DFT results

reaction Rh(hfac)(CO)2* + O* → Rh(CF3C(O)CC(CF3)O)(CO)2* + OH* on Rh(211), hfac: hexafluoroacetylacetonate by harmonic transition-state theory on rev-vdW-DF2 (remark: this method missed its lab check on barriers) → log10 of the forward reaction rate per site in s⁻¹ at unit coverages and 200 °C -8.3, log10 of the forward reaction rate per site in s⁻¹ at unit coverages and 300 °C -4.9, log10 of the forward reaction rate per site in s⁻¹ at unit coverages and 400 °C -2.5, log10 of the site-normalized backward rate constant in s⁻¹ at unit coverages, 300 °C -7.2
bare NiSi(010), in the setting Pnma, whose b is the shortest axis, tricarbonyl(trimethylenemethane)ruthenium adsorbed, 1.13 nm² cell by r2SCAN+rVV10 (remark: a lower, reacted state exists; the adsorbed molecule has a nearly broken bond; the slab has a lower form) → supercell dipole moment change due to adsorption, positive when the positive end points to the vacuum 0.20 e Å, adsorption-induced work function change -0.32 eV, zero-point energy correction to the adsorption energy -0.01 eV, entropy change upon adsorption within the harmonic approximation, T = 250 °C, p = 1 bar -221 J/(mol K)
otherwise H-saturated Si(001)(2×1) containing rebonded SB steps, reaction PH3(g) → PH2* + H* (dissociative adsorption; PH2 goes to the Si atom and H to the Ge atom) at two neighbouring rebonded atoms at a step's foot (bare Si and bare Ge), periodic surface cell, 4.73 nm² by r2SCAN+rVV10 (remark: not checked against measurements) → precursor-state adsorption energy before reaction (negative = bound) -1.16 eV, reaction energy relative to the separated reactants -2.27 eV
GaAs [F-43m], Mn_Ga at the Ga core of the 90° Shockley partial dislocation, Burgers vector 1/6⟨112⟩, line along ⟨110⟩, glide plane (111), core structure: glide set, with the double-period reconstruction, one defect per 16.0 Å of line by HSE06 on r2SCAN geometries (remark: not checked against measurements) → ground-state charge of the core-segregated defect with E_F at the middle of the band gap 1 e, most stable charge state in the bulk with the Fermi level at mid-gap -1 e, Fermi level above the bulk VBM at which the defect in the bulk changes between charge states 0 and -1 0.09 eV
aqueous conversion of [Cd(H2O)7]²⁺ (capped trigonal prismatic, singlet) to [Cd(H2O)5]²⁺ (trigonal bipyramidal, singlet), H₂O(l) used to balance the equation by ωB97M-V/SMD//B3LYP-D4 with no outer waters (remark: not checked against measurements) → standard free energy change ΔG° at 25 °C 10.3 kJ mol⁻¹
Ru(0001) (clean surface), surface Ru atom (bonded to 9 Ru, and to Cl of the adsorbate; level with the adsorbate-free surface's top heavy atom; one of 9 alike) beside the adsorbed product of the step MoCl3* → MoCl2* + Cl* (earlier: MoCl5 dissociates at its bond to Cl, then the fragment gives Cl to the face), θ = 0.99 nm⁻² by r2SCAN ΔSCF on r2SCAN+rVV10 geometries (remark: its lab check passed, but had no case like this; the product may have lower forms) → Fermi-referenced Ru 3d5/2 XPS binding energy calibrated to a single measured peak 279.73 eV, E_B(Ru 3d5/2) − E_B(substrate Ru 3d5/2) -0.27 eV, initial-state part of BE(Ru 3d5/2) − BE(substrate Ru 3d5/2) -0.22 eV, final-state (screening) contribution to the Ru 3d5/2 binding energy shift from the substrate line -0.05 eV
the gas-phase dissociative electron attachment e⁻ + NFCl → NF + Cl⁻ by r2SCAN-D4//ωB97X-D3(BJ) (remark: not checked against measurements) → thermochemical onset at 0 K -1.45 eV
decomposition of adsorbed CH2 to adsorbed CH and adsorbed H on silicon-terminated TiSi(210) (indexed with b < c < a) by rev-vdW-DF2 (remark: not checked against measurements) → reaction energy for separately adsorbed reactants and products 0.31 eV
reaction Nb(O)H2⁺(g, rearranged) → NbH2(g) + O⁺(g) by ωB97M-V//ωB97X-D3(BJ) (remark: not checked against measurements; a ground state's spin is unsure) → ΔE of dissociation at 0 K 13.59 eV
a-HfO2 slab with 6.7 surface OH per nm², inhibitor layer of acetylacetone (enol) (bound by Hacac + OH* → C5H7O2* + H2O), simulation cell cross-section 1.19 nm² by HSE06-D3(BJ)//r2SCAN+rVV10 (remark: r2SCAN+rVV10 missed its lab check on layers' densities and losses; one patch of a glass that a learned potential made) → differential adsorption reaction energy per molecule, 0 → 0.8 molecules/nm² (negative = exothermic) -0.68 eV, differential adsorption reaction energy per molecule, 0.8 → 1.7 molecules/nm² (negative = exothermic) -0.64 eV, differential adsorption reaction energy per molecule, 1.7 → 2.5 molecules/nm² (negative = exothermic) -0.72 eV, differential adsorption reaction energy per molecule, 2.5 → 3.3 molecules/nm² (negative = exothermic) -0.35 eV, differential adsorption reaction energy per molecule, 3.3 → 4.2 molecules/nm² (negative = exothermic) 0.62 eV
reaction TiCpCl3* → Ti(cyclo[CCHCHCHCH])Cl3* + H* on Al-terminated γ-TiAl(110) by rev-vdW-DF2 → length of the breaking C-H bond in the transition state 1.50 angstrom, TS imaginary mode frequency with a frozen slab (absolute value) 921 cm^-1, transition-state net Bader charge of the adsorbate -1.98 e, ZPE difference between transition state and initial state -0.22 eV
B20 CoSi [P2_13], Si-site P by r²SCAN (remark: a doubtful electronic state; not checked against measurements) → lowest principal value of the force dipole tensor (positive when it dilates the crystal) -2.6 eV, second-largest principal component of the elastic dipole tensor (positive if the defect expands the lattice) -0.2 eV, maximum eigenvalue of the elastic dipole tensor P_ij (positive = expansive) -0.2 eV
gas-phase dissociative ionization e⁻ + In(hfac) → In⁺ + hfac + 2 e⁻, hfac: hexafluoroacetylacetonato by B2GP-PLYP-D3(BJ)//ωB97X-D3(BJ) (remark: not checked against measurements) → thermochemical onset at 0 K 10.23 eV
A-La2O3, La-site Si neighboring interstitial O, lowest-energy configuration for each charge state by r²SCAN (remark: the pair may not be bound; not checked against measurements) → lowest of the three principal elastic dipole components, charge +1, Fermi level pinned to the VBM (positive = lattice dilation) -5.0 eV, elastic dipole tensor, middle principal component, q = +1, E_F at VBM, positive if the defect expands the lattice -0.3 eV, highest principal component of the elastic dipole tensor, P_max (charge state +1, Fermi level at the valence band maximum, positive for expansion of the host) 14.5 eV
subsurface interstitial F under the Al/Sc-terminated Al3Sc(111) surface, the most weakly bound atom of an adsorbed layer of 10.3 F atoms/nm² (9 per cell), with the others left on the surface, most stable site 2.15 to 4.3 Å deep by rev-vdW-DF2 → height of F relative to the top atomic plane of the clean surface -4.40 angstrom, nearest-neighbor F–Al distance 1.96 angstrom, nearest-neighbor F–Sc distance 2.26 angstrom, shortest distance from this fluorine atom to another fluorine atom of the layer 6.11 angstrom, Bader charge on F -1.12 e
polar orthorhombic (Pca21) ZrO2 with Mg on 3.12% of the cation sites and compensating vacancies on 1.56% of the O sites, (111) film at +1% biaxial strain, one quasi-random Zr31MgO63 cell, lowest unconstrained path found for polarization reversal in 32 formula units by r²SCAN (remark: not checked against measurements; its saddle is one of uniform reversal) → ferroelectric switching energy barrier 23.3 meV per formula unit
CHCHCHCHCH* → CHCHCH* + C2H2* on Si-terminated CoSi2(111) by rev-vdW-DF2 (remark: this method missed its lab check) → activation energy from the adsorbed reactant 0.93 eV
an isolated pair of neutral C and Ir atoms, lowest electronic state found, the interaction energy over the bare nuclei's repulsion by scalar-relativistic r2SCAN (remark: not checked against measurements) → screening function at an interatomic distance of 0.5 Å 0.0530, screening function at an interatomic distance of 0.6 Å 0.0353, screening function at an interatomic distance of 0.7 Å 0.0232
aqueous oxidation of the Si-As bond of SiH2(OH)-AsH2 (a cluster model of arsenic-doped silicon) by HO2⁻, with 3 extra water molecules treated explicitly, 1 mol L⁻¹ etchant, oxidation via a multistep mechanism by ωB97M-V/C-PCM//B3LYP-D4 (remark: this method missed its lab check; the change with temperature is unreliable) → log10 of the Eyring rate constant per bond (s⁻¹) at 80 °C and 1 M etchant 7.8
methylated a-SiO2 slab modeling SiOCH, bearing 2.8 Si-CH3 groups and 1.4 OH groups per nm², reaction O-H* + Ta(NMe2)5 → O-Ta(NMe2)4* + HNMe2 (Ta(NMe2)5 = pentakis(dimethylamido)tantalum) at a full inhibitor layer of (dimethylamino)trimethylsilane (bound by SiMe3(NMe2) + H* → SiC3H9* + C2H7N; 0.7 per nm²), in-plane cell area 1.45 nm², pressure of the gas 10 Pa by transition-state theory on HSE06-D3(BJ)//r2SCAN+rVV10 (remark: not checked against measurements; one patch of a glass that a learned potential made; the slab may have a lower form; with estimated vibrations) → base-10 logarithm of the per-site net rate in s⁻¹ at 150 °C, assuming no competing reactions -3.5, base-10 logarithm of the per-site net rate in s⁻¹ at 250 °C, assuming no competing reactions -3.2, base-10 logarithm of the per-site net rate in s⁻¹ at 350 °C, assuming no competing reactions -3.0
SiMe2(NMe2)2 adsorbed on hydroxylated bixbyite Y2O3(111), with 3.1 bridging OH per nm², coverage 0.52 per nm², intact by r2SCAN+rVV10 → E_def,surf 0.14 eV, E(adsorbate in adsorbed geometry) − E(relaxed free adsorbate) 0.59 eV, interaction term of the adsorption energy, with adsorbate and surface in their deformed geometries -1.80 eV, dispersion component of the adsorption energy from the nonlocal correlation functional -0.66 eV
Al [Fm-3m], stretched along [111] with all other stress components relaxed to a constant 2 GPa hydrostatic tension, stress and strain in excess of their hydrostatic values by r²SCAN → lowest phonon frequency at 10% tensile strain (small-supercell wavevectors, translational modes excluded, negative if imaginary) 2.71 THz, lowest phonon frequency at 15% tensile strain (small-supercell wavevectors, translational modes excluded, negative if imaginary) 1.17 THz
gaseous GaH(OMe)2, name: hydridodimethoxogallium by ωB97X-D3(BJ) → stockholder (Hirshfeld) charge on Ga 0.60 e, Hirshfeld charge of the lone H atom attached to the central Ga atom -0.09 e, minimum Hirshfeld charge of any OMe ligand -0.26 e, most positive Hirshfeld partial charge on a single methoxide ligand -0.25 e
B4 ZnO, Zn-site Sb, charge state +1 by r²SCAN → Sb displacement from the ideal lattice site 0.24 angstrom